Computed values

r2SCAN+rVV10 predicts that the reaction H(g) → H(surface) on H/Pt(111) with 3.7 H atoms nm⁻² adsorbed on the originally clean surface (surface unit cell of 0.80 nm²) (remark: this method missed its lab check; r2SCAN+rVV10's magnetism here may be an artefact) has a mean reaction energy (from zero up to this coverage) of -2.90 eV.
RPBE//r2SCAN+rVV10 predicts that the reaction HCl(g) → HCl(surface, split or whole) on TiO₂(110) (rutile, initially clean) + 1.7 HCl(ads) per nm² (surface unit cell of 1.15 nm²) (remark: not checked against measurements; sensitive to the slab's thickness) has a mean reaction energy (from zero up to this coverage) of -0.66 eV and a mean reaction energy (from 0.9 per nm² up to this coverage) of -0.62 eV.
r2SCAN+rVV10 gives the reaction N(surface) + 3 HF(g) → 3 F(surface) + NH3(g) on AlN(10-10), with one F on each top Al and one H on each top N, after replacing 4.3 N per nm² by 3 F each (surface unit cell of 0.93 nm²) (remark: not checked against measurements; a rebuilt layer, which a real surface needn't reach) a mean reaction energy (from zero up to this coverage) of -3.15 eV and a mean reaction energy (from 3.2 per nm² up to this coverage) of -4.24 eV.
rev-vdW-DF2//r2SCAN+rVV10 predicts that the reaction H(g) → H(surface) on H-adsorbed monolayer MoS₂ at a coverage of 1.4 H nm⁻² (surface unit cell of 1.40 nm²) (remark: not checked against measurements) has a mean reaction energy (from zero up to this coverage) of -0.96 eV.
r2SCAN+rVV10 gives the reaction Cl(g) → Cl(surface) on rearranged form of bare C54-TiSi2(001), after adsorbing 15.3 Cl per nm² (1.57 nm² cell) (remark: not checked against measurements; a rebuilt layer, which a real surface needn't reach) a mean reaction energy (from zero up to this coverage) of -3.41 eV.
r2SCAN+rVV10 predicts that the reaction HF(g) → HF(surface, split or whole) on fluorinated α-Al₂O₃(0001) (15.3 bridging F/nm²) after adsorption of 0.7 HF/nm² (surface unit cell of 1.37 nm²) (remark: not checked against measurements) has a mean reaction energy (from zero up to this coverage) of -0.16 eV.
r2SCAN+rVV10 gives the reaction OH(surface) + 1/2 F2(g) → F(surface) + 1/2 O2(g) + 1/2 H2(g) on (0001)-oriented 4H-SiC bearing a single OH on every first-layer Si, following ligand exchange of OH for F at an areal density of 3.1 × 10¹⁴ cm⁻² (surface unit cell of 0.98 nm²) (remark: this method missed its lab check on metals; on the hexagonally stacked one of this polytype's two terraces; the starting surface has a lower form) a mean reaction energy (from zero up to this coverage) of -0.57 eV.
r2SCAN+rVV10 gives the reaction NH2(surface) + HBr(g) → Br(surface) + NH3(g) on structurally rearranged NH₂- and NH-functionalized amorphous Si₃N₄ with bromine in place of 2.6 NH₂ groups per square nanometer (surface unit cell of 1.16 nm²) (remark: not checked against measurements; its edge-sharing tetrahedra may be unusually reactive; one patch of a glass that a learned potential made) a mean reaction energy (from zero up to this coverage) of -0.36 eV and a mean reaction energy (from 1.7 per nm² up to this coverage) of -0.18 eV.
r2SCAN+rVV10 gives the reaction OH(surface) + HF(g) → F(surface) + H2O(g) on hydroxylated m-HfO₂(1̄11) (2.3 terminal and 2.3 bridging OH nm⁻²) after exchange of 0.8 OH nm⁻² for F (surface unit cell of 1.31 nm²) (remark: not checked against measurements) a mean reaction energy (from zero up to this coverage) of -0.60 eV.
r2SCAN+rVV10 predicts that the reaction H(g) → H(surface) on initially bare (111)-oriented bixbyite In₂O₃ after a surface uptake of 2.3 × 10¹⁴ H atoms/cm² (surface unit cell of 1.78 nm²) (remark: not checked against measurements; electrons probably enter the slab's conduction band, so it's sensitive to the cell and method) has a mean reaction energy (from zero up to this coverage) of -2.93 eV.
rev-vdW-DF2//r2SCAN+rVV10 predicts that the reaction HF(g) → F(surface) + 1/2 H2(g) on F/Ir(111) with 23.6 F atoms nm⁻² adsorbed on the originally clean surface (surface unit cell of 0.76 nm²) (remark: r2SCAN+rVV10 missed its lab check; a rebuilt layer, which a real surface needn't reach) has a mean reaction energy (from zero up to this coverage) of 0.62 eV.
r2SCAN+rVV10 gives the reaction O(surface) + 2 HCl(g) → 2 Cl(surface) + H2O(g) on initially bare a-InGaZnO₄ after replacement of 6.0 O/nm² with Cl (2 Cl per O replaced) (surface unit cell of 1.16 nm²) (remark: not checked against measurements; a rebuilt layer, which a real surface needn't reach; one patch of a glass that a learned potential made) a mean reaction energy (from zero up to this coverage) of -2.04 eV and a mean reaction energy (from 3.4 per nm² up to this coverage) of -1.33 eV.
rev-vdW-DF2//r2SCAN+rVV10 predicts that the reaction H(g) → H(surface) on RuAl(110) + 16.0 H/nm² (adsorbed on the bare surface) (surface unit cell of 1.00 nm²) (remark: r2SCAN+rVV10 missed its lab check; r2SCAN+rVV10's magnetism here may be an artefact) has a mean reaction energy (from zero up to this coverage) of -2.96 eV.
HSE06//r2SCAN+rVV10 predicts that the reaction Cl(g) → Cl(surface) on initially bare InP(110), after adsorbing 16.3 Cl per nm² (1.47 nm² cell) (remark: r2SCAN+rVV10 missed its lab check on metals; a rebuilt layer, which a real surface needn't reach) has a mean reaction energy (from zero up to this coverage) of -2.65 eV.
HSE06//r2SCAN+rVV10 gives the reaction HCl(g) → HCl(surface, split or whole) on hydroxylated α-quartz SiO₂(0001) (9.7 geminal silanols/nm²) after adsorption of 5.6 HCl/nm² (surface unit cell of 1.44 nm²) (remark: not checked against measurements) a mean reaction energy (from zero up to this coverage) of -0.15 eV and a mean reaction energy (from 4.2 per nm² up to this coverage) of -0.05 eV.
rev-vdW-DF2//r2SCAN+rVV10 predicts that the reaction 1/2 I2(g) → I(surface) on I/Cu(111) with 13.7 I atoms nm⁻² adsorbed on the originally clean surface (surface unit cell of 0.66 nm²) (remark: r2SCAN+rVV10 missed its lab check; a rebuilt layer, which a real surface needn't reach; r2SCAN+rVV10's magnetism here may be an artefact) has a mean reaction energy (from zero up to this coverage) of -0.94 eV and a mean reaction energy (from 9.1 per nm² up to this coverage) of -0.55 eV.